Calculated properties

Calculations on In-doped wurtzite GaN with In on 33.3% of cation sites ((0001) film, biaxial strain ε = +2%, one Ga32In16N48 quasirandom cell, lowest-lying unconstrained +P to −P path found, 48 f.u.) with DFT-r2SCAN (remark: not checked against measurements) yield an energy barrier to polarisation reversal, ΔEb of 94.5 meV per formula unit.
Calculations on Pca2₁ Hf0.5Zr0.5O2 with Lu on 6.25% and Ta on 6.25% of the cation sites (unstressed, one Hf14Zr14Lu2Ta2O64 SQS, uniform polarization inversion, SA-type oxygen displacement across the cation planes, Pbcm structure on the path) with r2SCAN+rVV10 (remark: not checked against measurements) yield an energy barrier to polarisation reversal, ΔEb of 146.3 meV per formula unit, a ΔE(reversed − initial), same dopant site occupancy of 0.1 meV per formula unit and a ferroelectric polarization Ps along c, half of the total reversal 2P_s of 67.3 μC/cm².
Calculations on Pca2₁ ZrO2 with Sc on 12.5% and Nb on 12.5% of the cation sites (unstressed, one Zr24Sc4Nb4O64 SQS, uniform polarization inversion, SA-type oxygen displacement across the cation planes, Pbcm structure on the path) with r2SCAN+rVV10 (remark: not checked against measurements) yield an energy barrier to polarisation reversal, ΔEb of 119.0 meV per formula unit, a ΔE(reversed − initial), same dopant site occupancy of 1.0 meV per formula unit and a ferroelectric polarization Ps along c, half of the total reversal 2P_s of 67.0 μC/cm².
With HSE06 on r2SCAN+rVV10 geometries, we obtain for polar orthorhombic (Pca21) ZrO2 with Ca on 3.12% of the cation sites and compensating vacancies on 1.56% of the O sites ((111) film at +2% biaxial strain, one quasi-random Zr31CaO63 cell, uniform polarization reversal through the tetragonal structure) (remark: not checked against measurements) an energy barrier to polarisation reversal, ΔEb of 18.6 meV per formula unit.
With DFT-r2SCAN, we obtain for polar orthorhombic (Pca21) HfO2 with Gd on 3.12% of the cation sites and Ta on 3.12% of the cation sites (stress-free, one quasi-random Hf30GdTaO64 cell, uniform polarization reversal with oxygen crossing the cation planes, through Pbcm) (remark: not checked against measurements) an energy barrier to polarisation reversal, ΔEb of 176.7 meV per formula unit, a ΔE(reversed − initial), same dopant site occupancy of 0.4 meV per formula unit and a ferroelectric polarization Ps along c, half of the total reversal 2P_s of 69.3 μC/cm².
With DFT-r2SCAN, we obtain for polar orthorhombic (Pca21) ZrO2 with Ti on 6.25% of the cation sites ((111) film at +2% biaxial strain, one quasi-random Zr30Ti2O64 cell, lowest unconstrained path found for polarization reversal in 32 formula units) (remark: not checked against measurements) an energy barrier to polarisation reversal, ΔEb of 10.9 meV per formula unit.
Calculations on polar orthorhombic (Pca21) HfO2 with Al on 12.5% of the cation sites and compensating vacancies on 3.12% of the O sites (unstressed, one Hf28Al4O62 SQS, uniform polarization inversion, SA-type oxygen displacement across the cation planes, Pbcm structure on the path) with r2SCAN+rVV10 (remark: not checked against measurements; a more distorted form of the stress-free polar phase is lower) yield an energy barrier to polarisation reversal, ΔEb of 178.2 meV per formula unit, a ΔE(reversed − initial), same dopant site occupancy of 16.1 meV per formula unit and a ferroelectric polarization Ps along c, half of the total reversal 2P_s of 83.2 μC/cm².
With DFT (LDA), we obtain for polar orthorhombic (Pca21) ZrO2 with Al on 6.25% of the cation sites and compensating vacancies on 1.56% of the O sites (unstressed, one Zr30Al2O63 SQS, uniform polarization inversion, SA-type oxygen displacement across the cation planes, Pbcm structure on the path) (remark: not checked against measurements) an energy barrier to polarisation reversal, ΔEb of 122.1 meV per formula unit, a ΔE(reversed − initial), same dopant site occupancy of 14.6 meV per formula unit and a ferroelectric polarization Ps along c, half of the total reversal 2P_s of 72.3 μC/cm².